First-principles data

Task: estimate the r2SCAN+rVV10 result for Sr2BrCl3 (#224).
Answer: theoretical E_gap 5.50 eV

Task: estimate the the Bethe-Salpeter equation (on r2SCAN's bands) result for CsNH2 (#11).
Answer: total oscillator strength of the first bright excitonic transition 1.03 per nm³, energy of the lowest singlet exciton relative to the lowest triplet 272.4 meV, Eb^BSE (lowest singlet exciton) 0.795 eV and energy offset ΔE of the lowest optically bright exciton from the lowest singlet state 122 meV

Q: What does r2SCAN with independent particles and r2SCAN's gap give for Ba2PdO3 (#71)?
A: The high-frequency dielectric constant ε∞ in the independent-particle approximation is 5.71 and the spread in the absorption edge across light polarizations is 0.35 eV.

Q: What does DFT (PBEsol) give for Y3CdO (Pm-3m)?
A: The theoretical E_gap is 0.00 eV.

Q: What does r2SCAN meta-GGA give for V2IrB2 (Immm)?
A: The formation enthalpy is -0.65 eV/atom.

Task: estimate the r2SCAN meta-GGA result for Li5Bi6 (#71).
Answer: net spin moment 0.00 μB/atom

Task: estimate the a learned potential result for Lu2TaReN6 (Pc) (pair: Re Ta).
Answer: lowest two-atom swap energy from a machine-learned potential (MLIP-relaxed cells, no DFT relaxation) -0.31 eV and MLIP energy of the most stable alternative ordering relative to the crystal (smallest cells, or any cell if clearly below the crystal, relaxed with the MLIP but not DFT) -21 meV per atom

Q: What does r2SCAN meta-GGA give for YHO (yttrium hydride oxide) (#215)?
A: The mean atomic volume is 12.9 A^3/atom.

Task: estimate the r2SCAN, of the electrons alone, at long wavelengths result for La4O5Cl2 (R-3m).
Answer: Δn 0.105 and refraction index 1.955

Q: What does HSE06 hybrid DFT give for MgBe2N2 (#164)?
A: The net spin moment is 0.00 μB/atom.

Q: What does r2SCAN+rVV10, from the Fermi surface give for NaNi2As2 (R-3)?
A: The mean plasma energy ħω_p is 3.17 eV.

Q: What does a model fitted to full electron-phonon transport (PBEsol, on bands fitted to HSE06's, with spin-orbit coupling) give for Rb2PtSe2 (#71) (carriers: holes)?
A: The optimal orientation-averaged p-type S²σ from a model fitted to full e-ph matrix elements is 6.4 μW/(cm K²).

Task: estimate the r2SCAN meta-GGA result for Li3PdAl (#160).
Answer: theoretical E_gap 0.00 eV

Q: What does HSE06 hybrid DFT give for CaAl2Si2-type BaMg2As2 (P-3m1)?
A: The theoretical Eg (direct) is 2.16 eV.

Q: What does an independent-particle absorption spectrum (r2SCAN, shifted to HSE06's gap) give for Na3Hg6Sn4F23 (#1)?
A: The birefringence Δn at 589 nm is 0.577, the index of refraction at 589 nm is 1.83 and the theoretical absorption onset relative to the band gap is 0.18 eV.

Task: estimate the rev-vdW-DF2 result for InBi (indium monobismuthide) (#129).
Answer: net spin moment 0.00 μB/atom

Task: estimate the phonons alone in r2SCAN, at 300 K result for Sc2Mg3Cd3 (R3m).
Answer: electronic mean free path ℓ at T = 300 K calculated with r²SCAN 12.5 nm

Q: What does HSE06 hybrid DFT give for TlRa2NbO6 (#225)?
A: The net spin moment is 0.00 μB/atom.

Task: estimate the DFT (PBEsol) result for LaTc2Ga2B (#123).
Answer: mean atomic volume 16.6 A^3/atom

Task: estimate the r2SCAN+rVV10 result for AlI2Br (#36).
Answer: formation enthalpy -0.86 eV/atom

Task: estimate the PBEsol, harmonic result for Tm2CdGe2 (#127).
Answer: germanium mean force constant ⟨F⟩ calculated with PBEsol 127 N/m

Q: What does GW (G0W0@r2SCAN) give for Ga3AlSe4 (P3m1) (start: r²SCAN)?
A: The theoretical E_gap is 2.19 eV.

Q: What does r2SCAN+rVV10 with independent particles and HSE06's gap give for NbS2Cl2 (#12)?
A: The high-frequency dielectric constant ε∞ in the independent-particle approximation is 5.90, the spread in the absorption edge across light polarizations is 0.74 eV, the maximum theoretical power conversion efficiency (PCE) of a solar absorber layer 500 nm thick is 8.1 % and the abs. coeff. (589 nm) is 0.00 per μm.

Q: What does r2SCAN+rVV10 give for Si2B2O7 (#1)?
A: The static dielectric constant is 3.9.